First-principles data

a free-standing (101) slab of tetragonal (P42/nmc) HfO2 with 6 cation layers (indexed on a 3.6 × 3.6 × 5.2 Å cell, with 2 H2O taken up on each face, doped with 1 Ti for Hf per 45 Å² cell, dopants in the middle layers) was studied in r²SCAN on r²SCAN+rVV10 geometries (remark: not checked against measurements), where its dopant solution energy (rutile TiO2 consumed, monoclinic HfO2 formed) equals 0.144 eV per Ti.